Calculated properties

CaAu2O4 (I41/a) by r²SCAN => E_f -1.24 eV per atom
211 MAX phase Ti2AlC by rev-vdW-DF2 => E_f -0.78 eV per atom
Zn3CoN (P4/mmm), -1% uniaxial deformation along [001] by SevenNet-0 (machine-learned potential) => softest optical mode frequency at q = 0 (negative if unstable) -61.90 cm-1
Lu3AsS2 (P-3m1) by HSE (remark: doubtful: it includes the strain energy of another functional's geometry) => E_f -1.91 eV per atom